Computed values

At the TM level, Sc4CN in C2/m shows a DOS within ~0.2 eV of E_F of 0.518 states/eV per atom.
According to r²SCAN, a trigonal Cu7Ni2(10-10) slab in P-31m, #162 (11.2 Å film) has a DOS within ~0.2 eV of E_F of 0.643 states/eV per atom.
At the HSE level, a tetragonal Ir2Pt(100) slab in I4/mmm, #139 (8.2 Å film) shows a DOS within ~0.2 eV of E_F of 0.855 states/eV per atom.
At the r²SCAN level, a (100) film of AgLa2Sn2 (about 8 Å thick (on the ordered crystal's own axes), with Y for the outermost La) shows a DOS within ~0.2 eV of E_F of 0.609 states/eV per atom.
At the GGA-PBEsol level, a rhombohedral Au4NiSn10(0001) slab in R-3m, #166 (19.9 Å film) shows a DOS within ~0.2 eV of E_F of 0.463 states/eV per atom.
According to BEEF-vdW, a tetragonal AlSb2Ti5(101) slab in I4/mcm, #140 (9.2 Å film) has a DOS within ~0.2 eV of E_F of 1.255 states/eV per atom.
At the r²SCAN level, Ir3Pt in R-3m shows a DOS within ~0.2 eV of E_F of 1.026 states/eV per atom and a mean carrier speed at the Fermi energy of 5.488 10⁵ m/s.
According to r²SCAN, the (100) surface of ZrNbN in P4/nmm (4.9 Å film) (remark: doubtful) has a DOS within ~0.2 eV of E_F of 0.589 states/eV per atom.
At the MS-PBEl level, trigonal tin ditelluride in P-3m1, #164 shows a DOS within ~0.2 eV of E_F of 0.517 states/eV per atom and a mean carrier speed at the Fermi energy of 9.549 10⁵ m/s.
According to WC, a rhombohedral Mg4PdZn2(0001) slab in R-3m, #166 (21.6 Å film) has a DOS within ~0.2 eV of E_F of 0.366 states/eV per atom.
According to GGA-PBEsol, a monoclinic Cu2InPd8(100) slab in C2/m, #12 (6.6 Å film) has a DOS within ~0.2 eV of E_F of 0.962 states/eV per atom.
At the rVV10 level, the (110) surface of AgAuSn in F-43m (13.6 Å film) shows a DOS within ~0.2 eV of E_F of 0.464 states/eV per atom.
According to BEEF-vdW, a (110) film of AgFeZr4 (about 9 Å thick, with Ta for the outermost Zr) has a DOS within ~0.2 eV of E_F of 1.182 states/eV per atom.
According to r2SCAN+D3(BJ)-ATM, a tetragonal AgHfZr2(110) slab in P4/mmm, #123 (4.4 Å film) has a DOS within ~0.2 eV of E_F of 1.105 states/eV per atom.
According to BLYP, an orthorhombic Ag2GaSnSr(010) slab in Imm2, #44 (9.0 Å film) has a DOS within ~0.2 eV of E_F of 0.565 states/eV per atom.
At the SG4 level, tetragonal GePtRu3Si3 in P4mm, #99 shows a DOS within ~0.2 eV of E_F of 0.404 states/eV per atom.
At the r2SCAN+rVV10 level, a tetragonal Ag2AlTi(110) slab in P4/mmm, #123 (8.4 Å film) shows a DOS within ~0.2 eV of E_F of 0.610 states/eV per atom, an electron spin polarization in an energy window around E_F of 31.04 % and a maximum spin magnetic moment on a single atom of 1.505 μB.
According to r2SCAN+rVV10, an orthorhombic CaNi2P4(010) slab in Fddd, #70 (4.6 Å film) (remark: doubtful) has a DOS within ~0.2 eV of E_F of 0.428 states/eV per atom.
At the HSEsol level, tetragonal CaCoIrSi2 in I-4m2, #119 shows a DOS within ~0.2 eV of E_F of 0.235 states/eV per atom.
According to HSE, a rhombohedral dichromium carbide(11-20) slab in R-3m, #166 (5.5 Å film) has a DOS within ~0.2 eV of E_F of 0.497 states/eV per atom.
At the PBEsol+SOC level, a monoclinic iron platinum(100) slab in C2/m, #12 (4.3 Å film) shows a DOS within ~0.2 eV of E_F of 1.008 states/eV per atom, a maximum spin magnetic moment on a single atom of 2.976 μB and a highest atom-resolved orbital moment m_L in absolute value of 0.064 μB.
According to GGA-PBEsol, a cubic diyttrium carbide(001) slab in Fd-3m, #227 (12.8 Å film) has a DOS within ~0.2 eV of E_F of 0.948 states/eV per atom.
According to r²SCAN, a tetragonal AgGaZn2(110) slab in P4/mmm, #123 (9.6 Å film) (remark: doubtful) has a DOS within ~0.2 eV of E_F of 0.204 states/eV per atom.
At the HISS level, the (100) surface of Ti4CO5 in C2/m (12.2 Å film) shows a DOS within ~0.2 eV of E_F of 0.136 states/eV per atom.
At the r²SCAN level, an orthorhombic HfZn4Zr(100) slab in Immm, #71 (4.3 Å film) shows a DOS within ~0.2 eV of E_F of 1.228 states/eV per atom.
According to GGA-PBEsol, a tetragonal CaCu2La2O6(101) slab in I4/mmm, #139 (3.7 Å film) has a DOS within ~0.2 eV of E_F of 0.488 states/eV per atom.
According to PBEsol+D3(BJ), trigonal Au3Sb2 in P-3m1, #164 has a DOS within ~0.2 eV of E_F of 0.398 states/eV per atom.
According to vdW-DF3-opt2, a sheet of orthorhombic ReS4W in Pmmn, #59 (3 layers) has a DOS within ~0.2 eV of E_F of 0.450 states/eV per atom.
At the optPBE-vdW level, tetragonal Mo5Ta4W in P4/mmm, #123 shows a DOS within ~0.2 eV of E_F of 0.551 states/eV per atom.
According to BEEF-vdW, orthorhombic AlNb5 in Cmmm, #65 has a DOS within ~0.2 eV of E_F of 0.918 states/eV per atom.
According to HISS, a tetragonal AgY5(101) slab in P4/mmm, #123 (13.6 Å film) has a DOS within ~0.2 eV of E_F of 1.189 states/eV per atom.
According to GGA-PBEsol, Sc4S in R-3m has a DOS within ~0.2 eV of E_F of 1.321 states/eV per atom, a shear modulus (VRH average) of 30.53 GPa, an E_VRH of 79.12 GPa, a second-order elastic constant C11 of 120.0 GPa, a second-order elastic constant C12 of 42.27 GPa and a second-order elastic constant C13 of 31.40 GPa.